When S on O's site next to Ti on Hf's site in monoclinic HfO2 (P21/c) (charge -1, spin 1/2, on the O site with 3 Hf at a mean 2.08 Å, about C1 symmetry, nucleus: O with 3 Hf at 2.04 to 2.12 Å, 2.97 Å from the atom with the most spin) is calculated with hybrid DFT (HSE06), the net p spin on the atom (in its PAW sphere) is 0.005 electrons.